First-principles data

Compound, System, Functional, Remark, Result
clean Cu(111) surface, "HfCl4 adsorbed on a full inhibitor layer of acetic acid (bound by AcOH → C2H3O2* + ½ H2; 6.7 per nm²), cell footprint 1.48 nm², gas pressure set to 10 Pa", transition-state theory on rev-vdW-DF2//r²SCAN+rVV10, "not checked against measurements; the inhibitors move aside, over an unknown barrier; with estimated vibrations", "log10 of the fractional coverage of physisorbed or chemisorbed intact molecules in equilibrium with the gas at 250 °C, not counting reactions -6.0"
bare W(110), "H2 adsorbed on a full inhibitor layer of HCOOH (bound by HCOOH → CHO2* + ½ H2; 7.4 per nm²), 1.48 nm² cell, gas at 10 Pa", transition-state theory on r²SCAN+rVV10, this method missed its lab check on layers' densities and losses, "log10 of the fractional coverage of physisorbed or chemisorbed intact molecules in equilibrium with the gas at 250 °C, not counting reactions -8.0"
clean Mo(110) surface, "Mo(CO)6 adsorbed on a full inhibitor layer of acetic acid (bound by AcOH → C2H3O* + O* + ½ H2; 3.9 per nm²), less one molecule per cell,, cell footprint 1.54 nm², gas pressure set to 10 Pa", transition-state theory on rev-vdW-DF2//r²SCAN+rVV10, not checked against measurements; with estimated vibrations, "log10 of the fractional coverage of physisorbed or chemisorbed intact molecules in equilibrium with the gas at 250 °C, not counting reactions -7.3"
clean (100)-oriented TiN surface, "MoCl5 adsorbed on a full inhibitor layer of butanoic acid (bound by nPrCOOH → C4H7O2* + ½ H2; 5.6 per nm²), cell footprint 1.78 nm², gas pressure set to 10 Pa", transition-state theory on optB88-vdW//r²SCAN+rVV10, "not checked against measurements; each molecule is taken to wait as the bound ion; the adsorbed precursor is ionized, so this holds only at about one per cell; with estimated vibrations", "log10 of the fractional coverage of physisorbed or chemisorbed intact molecules in equilibrium with the gas at 400 °C, not counting reactions -1.8"
bare Co(0001), "bis(cyclopentadienyl)cobalt adsorbed on a full inhibitor layer of butanethiol (bound by BuSH → C4H9S* + ½ H2; 6.1 per nm²), less one molecule per cell,, 1.47 nm² cell, gas at 10 Pa", transition-state theory on optB88-vdW//r²SCAN+rVV10, not checked against measurements; its electronic state is in doubt; with estimated vibrations, "log10 of the fractional coverage of physisorbed or chemisorbed intact molecules in equilibrium with the gas at 250 °C, not counting reactions -6.8"
"amorphous MoO3 with 4.1 OH per nm² (a model of molybdenum's native oxide), carrying the product of O-H* + Ru(acac)2(CO)2 → O-Ru(acac)(CO)2* + Hacac", "H2 adsorbed, cell footprint 1.46 nm², gas pressure set to 10 Pa", transition-state theory on optB88-vdW//r²SCAN+rVV10, not checked against measurements; one patch of a glass that a learned potential made; the precursor's own reaction is doubtful, "log10 of the fractional coverage of physisorbed or chemisorbed intact molecules in equilibrium with the gas at 250 °C, not counting reactions -7.6"
Cl-terminated monoclinic HfO2(-111) (2.3 terminal and 6.9 bridging Cl nm⁻²), "MoF6 adsorbed, cell footprint 1.31 nm², gas pressure set to 10 Pa", transition-state theory on rev-vdW-DF2//r²SCAN+rVV10, not checked against measurements; includes the strain of a crowded layer, "log10 of the fractional coverage of physisorbed or chemisorbed intact molecules in equilibrium with the gas at 250 °C, not counting reactions -9.7"
2×1 reconstruction of the Si0.5Ge0.5 (100) surface terminated with one hydrogen per dimerized atom, "SiH3Cl adsorbed, cell footprint 1.22 nm², gas pressure set to 10 Pa", transition-state theory on HSE06-D3(BJ)//r²SCAN+rVV10, not checked against measurements; one random arrangement of the alloy, "log10 of the fractional coverage of physisorbed or chemisorbed intact molecules in equilibrium with the gas at 250 °C, not counting reactions -7.9"
"amorphous Si2N2O with surface coverages of 1.7 nm⁻² for NH2, 3.4 nm⁻² for OH and 3.4 nm⁻² for NH", "bis(ethylbenzene)molybdenum adsorbed, cell footprint 1.18 nm², gas pressure set to 10 Pa", transition-state theory on ωB97M-V//r²SCAN+rVV10, not checked against measurements; one patch of a glass that a learned potential made; the slab has a lower form, "log10 of the fractional coverage of physisorbed or chemisorbed intact molecules in equilibrium with the gas at 250 °C, not counting reactions -4.5"
distorted bare cubic TaN(100) surface, "MoCl5 adsorbed on a full inhibitor layer of (dimethylamino)trimethylsilane (bound by SiMe3(NMe2) → SiC5H14N* + ½ H2; 1.9 per nm²), less one molecule per cell,, cell footprint 1.54 nm², gas pressure set to 10 Pa", transition-state theory on optB88-vdW//r²SCAN+rVV10, not checked against measurements; its electronic state is in doubt; the ideal slab's distortion is peculiar to this cell; with estimated vibrations, "log10 of the fractional coverage of physisorbed or chemisorbed intact molecules in equilibrium with the gas at 400 °C, not counting reactions 0.0"
bare Ru(10-10), "MoO2Cl2 adsorbed on a full inhibitor layer of aniline (bound by aniline → C6H6N* + ½ H2; 3.3 per nm²), less one molecule per cell,, 0.92 nm² cell, gas at 10 Pa", transition-state theory on optB88-vdW//r²SCAN+rVV10, not checked against measurements; its electronic state is in doubt; r2SCAN+rVV10's magnetism here may be an artefact; with estimated vibrations, "log10 of the fractional coverage of physisorbed or chemisorbed intact molecules in equilibrium with the gas at 400 °C, not counting reactions 0.0"
clean (110)-oriented NiAl surface, "butanethiol adsorbed, cell footprint 0.92 nm², gas pressure set to 10 Pa", transition-state theory on r²SCAN+rVV10, not checked against measurements, "log10 of the fractional coverage of physisorbed or chemisorbed intact molecules in equilibrium with the gas at 250 °C, not counting reactions -4.9"